Calculated properties

Q: What does B3LYP-D4/C-PCM with no outer waters give for aqueous [In(C2H3N3)2(OH)(H2O)3]²⁺ (octahedral, singlet, ligand bound by 2 ring N, protonated at ring N ×2; ligand, in any protonation state: 1,2,4-triazole)?
A: The oxygen–hydrogen bond length for the most positive hydrogen is 0.973 Å, the ZPVE is 553.1 kJ mol⁻¹ and the coordination number of indium is 6.

Task: estimate the B3LYP-D4/C-PCM with no outer waters result for [La(HSO4)(H2O)7]2+ (solvent: water) (square antiprismatic, singlet, ligand bound by 1 sulfuryl O, protonated at sulfuryl O; ligand, in any protonation state: sulfate).
Answer: oxygen–hydrogen bond length for the most positive hydrogen 0.972 Å, ZPVE 509.8 kJ mol⁻¹ and coordination number of lanthanum 8

Q: What does B3LYP-D4/C-PCM with no outer waters give for [Ge(C7H4O3)(OH)3]- in aqueous media (trigonal bipyramidal, singlet, ligand bound by 1 carboxyl O and 1 phenolic O; ligand, in any protonation state: salicylate)?
A: The oxygen–hydrogen bond length for the most positive hydrogen is 0.970 Å, the ZPVE is 364.5 kJ mol⁻¹ and the coordination number of germanium is 5.

Q: What does B3LYP-D4/C-PCM with no outer waters give for [VO(H2PO4)(H2O)4]⁺ in aqueous solution (distorted octahedral, doublet, ligand bound by 1 phosphoryl O, protonated at phosphoryl O ×2; ligand, in any protonation state: phosphate)?
A: The oxygen–hydrogen bond length for the most positive hydrogen is 0.972 Å, the ZPVE is 374.9 kJ mol⁻¹ and the coordination number of vanadium is 6.